Relaxed structures from a DFT study of Li on Ga's site next to Mg on Ga's site in GaN (P63mc)

They can include metastable forms and reference structures, such as a clean host or a free molecule. Learned potentials proposed many of the starting structures, and made any amorphous part.

A periodic cell (Ga76LiMgN78, charge -2, net moment 1 μB), relaxed in HSE06:
156
Lattice="11.1438 -2.7574 5.1846 -1.592 -8.2721 10.3692 6.3679 -5.5148 -10.3692" pbc="T T T"
N 7.961 -6.428 -8.418
Ga 6.374 -7.346 -7.773
N 9.555 -7.352 -5.831
N 6.369 -7.349 -5.83
N 12.735 -7.349 -5.819
N 4.776 -4.596 -5.831
Ga 6.371 -9.178 -5.176
Ga 9.553 -9.184 -5.18
Ga 4.784 -6.428 -5.183
Ga 11.14 -6.432 -5.183
Ga 7.963 -6.429 -5.136
N 6.352 -9.203 -3.227
N 9.565 -9.208 -3.228
N 12.741 -9.192 -3.238
N 15.924 -9.189 -3.234
N 7.961 -6.51 -3.237
N 4.767 -6.443 -3.241
N 11.15 -6.437 -3.23
N 3.146 -3.674 -3.241
N 6.28 -3.625 -3.232
Li 7.943 -4.584 -2.78
Ga 4.772 -10.111 -2.594
Ga 7.957 -10.097 -2.598
Ga 11.15 -10.114 -2.597
Ga 14.33 -10.107 -2.596
Ga 12.732 -7.352 -2.598
Ga 15.924 -7.353 -2.587
Ga 6.388 -7.331 -2.604
Ga 9.53 -7.339 -2.607
Ga 4.778 -4.585 -2.596
N 4.674 -4.647 -0.674
N 6.364 -12.866 -0.642
N 4.769 -10.118 -0.638
N 7.954 -10.105 -0.639
N 11.154 -10.117 -0.64
N 14.332 -10.104 -0.643
N 3.167 -7.376 -0.637
N 6.358 -7.362 -0.636
N 9.574 -7.383 -0.64
N 12.739 -7.357 -0.643
N 11.184 -4.6 -0.639
N 3.18 -1.836 -0.642
N 8.046 -4.644 -0.442
Mg 6.317 -3.648 -0.067
Ga 4.774 -11.953 0.002
Ga 11.147 -11.955 -0.005
Ga 7.951 -11.94 0.002
Ga 14.333 -11.939 0.001
Ga 6.359 -9.19 -0.005
Ga 9.561 -9.207 -0.005
Ga 12.74 -9.191 -0.001
Ga 7.975 -6.495 -0.004
Ga 4.761 -6.425 -0.015
Ga 11.146 -6.436 -0.007
Ga 14.333 -6.437 0.003
Ga 3.173 -3.691 -0.015
Ga 1.597 -0.92 -0.001
N 9.549 -14.702 1.949
N 6.367 -9.195 1.95
N 4.778 -11.951 1.952
N 11.141 -11.952 1.952
N 14.322 -11.95 1.956
N 7.954 -11.949 1.954
N 3.191 -9.195 1.953
N 9.553 -9.2 1.952
N 12.73 -9.195 1.955
N 7.958 -6.451 1.962
N 1.592 -6.432 1.954
N 4.77 -6.438 1.952
N 11.131 -6.436 1.952
N 3.178 -3.676 1.951
N 6.369 -3.68 2.005
N 9.563 -3.675 1.963
Ga 6.367 -12.867 2.617
Ga 9.546 -12.872 2.594
Ga 12.732 -12.873 2.59
Ga 4.779 -10.115 2.597
Ga 7.958 -10.114 2.596
Ga 11.143 -10.117 2.595
Ga 14.333 -10.107 2.594
Ga 3.184 -7.353 2.588
Ga 6.358 -7.355 2.589
Ga 9.548 -7.36 2.594
Ga 12.727 -7.353 2.593
Ga 1.593 -4.591 2.591
Ga 4.787 -4.589 2.582
Ga 7.947 -4.592 2.577
Ga 11.149 -4.598 2.592
Ga 6.365 -1.855 2.582
Ga 3.186 -1.838 2.59
N 14.326 -15.626 4.545
N 9.551 -12.869 4.54
N 12.731 -12.875 4.545
N 1.607 -10.112 4.543
N 4.781 -10.105 4.539
N 7.96 -10.108 4.539
N 11.138 -10.115 4.548
N 6.364 -7.351 4.544
N 9.544 -7.357 4.548
N 12.701 -7.356 4.547
N 3.182 -7.35 4.542
N 1.591 -4.59 4.547
N 7.968 -4.601 4.549
N 11.145 -4.595 4.547
N 6.365 -12.864 4.557
N 4.769 -4.6 4.551
Ga 12.73 -14.71 5.184
Ga 11.136 -11.955 5.19
Ga 14.32 -11.957 5.185
Ga 4.773 -11.944 5.243
Ga 7.957 -11.949 5.233
Ga 3.194 -9.191 5.189
Ga 6.37 -9.194 5.187
Ga 9.544 -9.197 5.194
Ga 12.731 -9.194 5.182
Ga 1.593 -6.428 5.183
Ga 4.773 -6.433 5.185
Ga 7.955 -6.435 5.184
Ga 11.131 -6.434 5.187
Ga 6.367 -3.678 5.167
Ga 9.551 -3.679 5.182
N 12.741 -14.709 7.138
N 11.168 -11.951 7.14
N 8.03 -11.91 7.132
N 3.166 -9.16 7.13
N 6.377 -9.182 7.129
N 9.562 -9.171 7.144
N 1.586 -6.423 7.137
N 4.781 -6.438 7.14
N 7.962 -6.429 7.139
N 11.144 -6.425 7.14
Ga 9.531 -12.855 7.763
Ga 12.743 -12.87 7.777
Ga 1.601 -10.113 7.77
Ga 4.772 -10.117 7.774
Ga 7.957 -10.139 7.766
Ga 11.139 -10.113 7.771
Ga 0 -7.351 7.772
Ga 6.372 -7.362 7.778
Ga 3.179 -7.345 7.778
Ga 9.554 -7.347 7.779
N 7.97 -10.1 9.734
N 11.148 -10.107 9.731
N 4.773 -9.997 9.695
N 3.168 -7.324 9.731
N 6.384 -7.333 9.732
N 9.557 -7.344 9.733
Ga 8.023 -11.934 10.366
Ga 11.166 -11.95 10.367
Ga 3.193 -9.177 10.354
Ga 6.357 -9.187 10.355
Ga 9.553 -9.184 10.365
N 11.144 -11.945 12.323
N 6.368 -9.19 12.322
N 9.549 -9.193 12.322
Ga 7.954 -10.109 12.957

A periodic cell (Ga76LiMgN78, charge -3), relaxed in HSE06:
156
Lattice="11.1438 -2.7574 5.1846 -1.592 -8.2721 10.3692 6.3679 -5.5148 -10.3692" pbc="T T T"
N 7.961 -6.429 -8.422
Ga 6.372 -7.346 -7.778
N 6.366 -7.35 -5.839
N 9.559 -7.353 -5.837
N 12.735 -7.343 -5.812
N 4.778 -4.598 -5.835
Ga 6.37 -9.176 -5.174
Ga 9.552 -9.18 -5.174
Ga 4.785 -6.428 -5.182
Ga 11.138 -6.43 -5.179
Ga 7.963 -6.427 -5.141
N 7.961 -6.53 -3.265
N 6.351 -9.203 -3.226
N 9.567 -9.207 -3.225
N 12.741 -9.192 -3.239
N 15.923 -9.19 -3.24
N 4.769 -6.442 -3.241
N 11.149 -6.436 -3.229
N 3.15 -3.677 -3.238
N 6.28 -3.626 -3.247
Ga 4.774 -10.112 -2.594
Ga 7.958 -10.093 -2.598
Ga 11.15 -10.112 -2.596
Ga 14.33 -10.107 -2.598
Ga 12.729 -7.35 -2.596
Ga 15.924 -7.354 -2.589
Ga 6.397 -7.323 -2.599
Ga 9.521 -7.329 -2.595
Ga 4.795 -4.582 -2.588
Li 7.97 -4.599 -2.576
N 4.683 -4.642 -0.668
N 6.365 -12.867 -0.642
N 4.773 -10.115 -0.637
N 7.955 -10.106 -0.64
N 11.153 -10.118 -0.638
N 14.332 -10.105 -0.643
N 3.17 -7.373 -0.635
N 6.362 -7.358 -0.636
N 9.571 -7.383 -0.636
N 12.741 -7.357 -0.641
N 8.036 -4.638 -0.585
N 11.184 -4.597 -0.634
N 3.181 -1.837 -0.642
Mg 6.39 -3.69 -0.057
Ga 4.774 -11.951 -0.001
Ga 11.148 -11.955 -0.006
Ga 7.953 -11.939 -0.001
Ga 14.334 -11.942 0.001
Ga 6.366 -9.175 -0.007
Ga 9.557 -9.193 -0.006
Ga 12.739 -9.19 -0.001
Ga 4.773 -6.421 -0.016
Ga 7.976 -6.39 -0.032
Ga 11.137 -6.43 -0.012
Ga 14.336 -6.438 0.005
Ga 3.185 -3.693 -0.014
Ga 9.525 -3.715 -0.031
Ga 1.598 -0.922 -0.005
N 9.548 -14.7 1.947
N 4.778 -11.951 1.948
N 7.956 -11.947 1.949
N 6.367 -9.196 1.948
N 11.143 -11.952 1.951
N 14.323 -11.949 1.957
N 3.192 -9.195 1.954
N 9.556 -9.202 1.953
N 12.732 -9.196 1.956
N 7.958 -6.459 1.97
N 1.592 -6.433 1.956
N 4.771 -6.438 1.955
N 11.133 -6.437 1.953
N 3.174 -3.677 1.952
N 6.354 -3.672 2.031
N 9.57 -3.671 1.971
Ga 7.947 -4.593 2.543
Ga 6.369 -12.867 2.61
Ga 9.547 -12.872 2.591
Ga 12.733 -12.875 2.59
Ga 4.782 -10.114 2.596
Ga 7.959 -10.11 2.593
Ga 11.143 -10.116 2.595
Ga 14.338 -10.105 2.595
Ga 3.188 -7.352 2.59
Ga 6.368 -7.351 2.586
Ga 9.542 -7.356 2.589
Ga 12.727 -7.35 2.592
Ga 1.593 -4.591 2.593
Ga 4.787 -4.587 2.587
Ga 11.142 -4.594 2.585
Ga 6.363 -1.855 2.586
Ga 3.188 -1.839 2.587
N 14.326 -15.623 4.547
N 6.368 -12.865 4.542
N 9.554 -12.871 4.533
N 12.732 -12.872 4.546
N 1.609 -10.112 4.547
N 4.783 -10.106 4.535
N 7.96 -10.105 4.532
N 11.139 -10.116 4.55
N 3.182 -7.352 4.545
N 6.362 -7.353 4.547
N 9.547 -7.359 4.55
N 12.706 -7.357 4.548
N 1.591 -4.59 4.549
N 7.966 -4.601 4.543
N 11.147 -4.597 4.548
N 4.764 -4.602 4.559
Ga 12.731 -14.708 5.186
Ga 7.956 -11.95 5.23
Ga 11.134 -11.956 5.195
Ga 14.323 -11.955 5.185
Ga 4.782 -11.95 5.245
Ga 3.197 -9.196 5.193
Ga 6.371 -9.196 5.189
Ga 9.542 -9.198 5.196
Ga 12.734 -9.193 5.183
Ga 1.593 -6.429 5.185
Ga 4.774 -6.435 5.188
Ga 7.956 -6.432 5.176
Ga 11.133 -6.436 5.185
Ga 6.369 -3.679 5.16
Ga 9.548 -3.68 5.171
N 12.741 -14.708 7.14
N 11.171 -11.953 7.143
N 8.048 -11.901 7.106
N 3.171 -9.163 7.133
N 6.378 -9.185 7.13
N 9.563 -9.17 7.145
N 1.588 -6.423 7.139
N 4.782 -6.439 7.144
N 7.962 -6.43 7.138
N 11.144 -6.427 7.139
Ga 9.519 -12.852 7.775
Ga 12.743 -12.869 7.782
Ga 7.955 -10.151 7.773
Ga 1.604 -10.116 7.769
Ga 4.779 -10.134 7.782
Ga 11.137 -10.116 7.773
Ga 0 -7.352 7.771
Ga 6.373 -7.368 7.779
Ga 3.181 -7.348 7.78
Ga 9.553 -7.349 7.78
N 7.97 -10.104 9.736
N 11.15 -10.107 9.733
N 4.773 -10.008 9.701
N 3.17 -7.327 9.733
N 6.384 -7.336 9.733
N 9.558 -7.347 9.735
Ga 11.154 -11.953 10.368
Ga 3.2 -9.187 10.354
Ga 6.36 -9.199 10.353
Ga 9.545 -9.196 10.365
N 11.149 -11.946 12.326
N 6.368 -9.19 12.325
N 9.55 -9.192 12.324
Ga 7.956 -10.119 12.952
